Simulation summary

| Formula | Case | Method | Remark | Result |
|---|---|---|---|---|
| SiO2 on Si(001) under 1.5% biaxial tension | O atom (bonded to 2 Si at 1.63 to 1.68 Å with an angle of 121°; 3.3 Å from the defect's centre; 0.5 Å into the Si from the interface) at a Si dangling bond (backed by three Si, a model of the Pb1 centre) (charge 0; spin moment 1 μB; 1.1 Å into the Si from the interface) in a stack | PBEsol ΔSCF on HSE06 geometries | atoms' shifts narrowly missed their lab check; one small model of the interface; includes this model's interface dipole | initial-state part of the O 1s shift (relative to the mean line inside the amorphous SiO2 without the defect) -0.12 eV; final-state (screening) part of the O 1s shift (relative to the mean line inside the amorphous SiO2 without the defect) -1.44 eV |
| SiO₂(101) (α-cristobalite, single SiOH: 4.9 nm⁻²) | O atom (in H3O3Si; bonded to 2 O) of the adsorbed product of the step O-SiH3* + O3 → O-SiH2(OOOH)* (earlier: SiH3(NiPr2) binds at O-H and loses NiPr2 as HNiPr2), surface coverage 0.61 nm⁻² | r²SCAN ΔSCF on r²SCAN+rVV10 geometries | its lab check passed, but had no case like this; the product may have lower forms | initial-state part of the O 1s shift (relative to the substrate's own line) 3.21 eV |
| amorphous In₃GaZn₂O₈ capped with amorphous Al₂O₃ | O atom (bonded to 2 Al at 1.79 to 1.80 Å, 1 Zn at 2.02 Å and 1 In at 2.41 Å; 3.2 Å from the defect's centre; 0.7 Å into the amorphous In3GaZn2O8 from the interface) at an O vacancy with added NH (charge +3; spin moment 1 μB; 1.0 Å into the amorphous In3GaZn2O8 from the interface) in a stack | PBEsol ΔSCF on HSE06 geometries | atoms' shifts narrowly missed their lab check; one small model of the interface; includes a wider rearrangement of the stack; atoms move off their sites | initial-state part of the O 1s shift (relative to the same atom without the defect) 1.84 eV; final-state (screening) part of the O 1s shift (relative to the same atom without the defect) -0.30 eV |
| Al₂O₃ (amorphous, 7.2 surface F per nm²) | O atom (bonded to O and Al of the surface) of adsorbed atomic O, surface coverage 0.90 nm⁻² | r²SCAN ΔSCF on r²SCAN+rVV10 geometries | its lab check passed, but had no case like this; one small patch, and a learned potential made the glass; the surface is metastable, as it has a lower form; a bond of the surface opens | initial-state part of the O 1s shift (relative to the substrate's own line) 0.79 eV |
| amorphous SiO₂ capped with amorphous HfO₂ | O atom (bonded to 1 Si at 1.64 Å and 2 Hf at 2.15 to 2.28 Å; 2.3 Å from the defect's centre; 1.2 Å into the amorphous HfO2 from the interface) at an O vacancy (charge +1; spin moment 1 μB; 2.7 Å into the amorphous HfO2 from the interface) in a stack | PBEsol ΔSCF on HSE06 geometries | atoms' shifts narrowly missed their lab check; one small model of the interface; includes a wider rearrangement of the stack | initial-state part of the O 1s shift (relative to the mean line inside the amorphous HfO2 without the defect) 1.07 eV; final-state (screening) part of the O 1s shift (relative to the mean line inside the amorphous HfO2 without the defect) 0.44 eV |
| SiO₂ on Si₀.₇₅Ge₀.₂₅(001) pseudomorphic to Si | O atom (bonded to 2 Si at 1.61 Å with an angle of 149°; 3.2 Å from the defect's centre; 0.8 Å into the amorphous SiO2 from the interface) at a Si dangling bond (backed by two Si and one Ge, a model of the Pb1 centre) (charge 0; spin moment 1 μB; 1.0 Å into the Si0.75Ge0.25 from the interface) in a stack | PBEsol ΔSCF on HSE06 geometries | atoms' shifts narrowly missed their lab check; one small model of the interface; the alloy is an ordered stand-in | initial-state part of the O 1s shift (relative to the mean line inside the amorphous SiO2 without the defect) -0.01 eV; final-state (screening) part of the O 1s shift (relative to the mean line inside the amorphous SiO2 without the defect) -0.70 eV |
| Si0.5Ge0.5(100), with OH on each dimer's Si and H on its Ge, on alternate sides of the row | O atom (bonded to Mo; one of 2 alike) of intact adsorbed MoO2Cl2, coverage 0.82 per nm² | r²SCAN ΔSCF on r²SCAN+rVV10 geometries | not checked against measurements; one random arrangement of the alloy; at best metastable, as a reacted form is lower | initial-state part of the O 1s shift (relative to O bonded to Mo in gaseous MoO2Cl2) -0.55 eV |
| clean (111) surface of rhodium | O atom (bonded to C and Si) of intact adsorbed Si(OEt)4, surface coverage 1.01 nm⁻² | r²SCAN ΔSCF on r²SCAN+rVV10 geometries | not checked against measurements | initial-state part of the O 1s shift (relative to O bonded to C and Si in gaseous Si(OEt)4, after adding the adsorbate-free surface's work function) 2.46 eV |
| clean surface of InGaZnO₄ in the amorphous phase | O atom (bonded to H and O; donating an H bond to O) of intact adsorbed H2O2, surface coverage 0.86 nm⁻² | r²SCAN ΔSCF on r²SCAN+rVV10 geometries | not checked against measurements; one small patch, and a learned potential made the glass; at best metastable, as a reacted form is lower | initial-state part of the O 1s shift (relative to O bonded to H and O in gaseous H2O2) 0.21 eV |
| bare hexagonal La₂O₃(0001) surface | surface O atom (bonded to 3 La; level with the surface's top heavy atom; one of 9 alike) | r²SCAN ΔSCF on r²SCAN+rVV10 geometries | its lab check passed, but had no case like this; the substrate's O line converged slowly | initial-state part of the O 1s shift (relative to the substrate's own line) -0.15 eV |
| clean monoclinic ZrO₂(-111) surface | O atom (in HO2; bonded to H and O, and to Zr of the surface) of reacted H2O2 (split into HO2 (on Zr) and H (on O)), surface coverage 0.75 nm⁻² | r²SCAN ΔSCF on r²SCAN+rVV10 geometries | its lab check passed, but had no case like this; other products may be lower | initial-state part of the O 1s shift (relative to the substrate's own line) 2.48 eV |
| (111) surface of TiN with a full oxygen overlayer where the next nitrogen layer would lie and hydrogen on every third oxygen atom | O atom (in C5H14AlO; bonded to H, C and Al; donating an H bond to O) of reacted AlMe2(OiPr) (turned into C5H14AlO (with H from the slab, on O)), surface coverage 1.08 nm⁻² | r²SCAN ΔSCF on r²SCAN+rVV10 geometries | not checked against measurements; an idealized termination; other products may be lower | initial-state part of the O 1s shift (relative to O bonded to C and Al in gaseous AlMe2(OiPr), after adding the adsorbate-free surface's work function) 1.64 eV |
| bare β-Si3N4(0001) | O atom (in C2H3O; bonded to C, and to Si of the surface) of reacted acetic acid (split into C2H3O (on N and Si) and OH (on Si)), coverage 0.67 per nm² | r²SCAN ΔSCF on r²SCAN+rVV10 geometries | not checked against measurements; the surface is metastable, as it has a lower form; other products may be lower | initial-state part of the O 1s shift (relative to O bonded to C in gaseous AcOH) 2.72 eV |
| La-doped HfO2/SiO2 on Si(001) | O atom (bonded to 2 Si at 1.63 to 1.67 Å with an angle of 135°; 3.5 Å from the defect's centre; 0.9 Å into the amorphous SiO2 from the Si/SiO2 interface at the channel's lower face) at a Si dangling bond (backed by three Si) (charge 0; spin moment 1 μB; 0.7 Å into the Si from the Si/SiO2 interface at the channel's lower face) in a stack | PBEsol ΔSCF on HSE06 geometries | atoms' shifts narrowly missed their lab check; one small model of the interface | initial-state part of the O 1s shift (relative to the same atom without the defect) 0.00 eV; final-state (screening) part of the O 1s shift (relative to the same atom without the defect) -0.03 eV |
| amorphous HfO2 with 6.7 OH per nm² | O atom (bonded to H and O; accepting an H bond from O, donating an H bond to O) of intact adsorbed H2O2, coverage 0.84 per nm² | r²SCAN ΔSCF on r²SCAN+rVV10 geometries | not checked against measurements; one small patch, and a learned potential made the glass | initial-state part of the O 1s shift (relative to O bonded to H and O in gaseous H2O2) -0.50 eV |
| amorphous InGa₃Zn₂O₈ capped with amorphous Al₂O₃ | O atom (bonded to 1 H at 0.99 Å, 1 Ga at 1.96 Å and 1 Zn at 2.21 Å; bonded to the added H; 4.0 Å into the amorphous InGa3Zn2O8 from the interface) at W on Ga's site with added H (charge +3; spin moment 1 μB; 2.7 Å into the amorphous InGa3Zn2O8 from the interface) in a stack | PBEsol ΔSCF on HSE06 geometries | atoms' shifts narrowly missed their lab check; one small model of the interface; includes a wider rearrangement of the stack; a lower structure may be missing | initial-state part of the O 1s shift (relative to the mean line inside the amorphous InGa3Zn2O8 without the defect) 1.16 eV; final-state (screening) part of the O 1s shift (relative to the mean line inside the amorphous InGa3Zn2O8 without the defect) 0.37 eV |